formula, functional, remark, density [g/cm³]
amorphous Sb26Ge5Te69, r2SCAN+rVV10, a learned potential made the glass, 5.86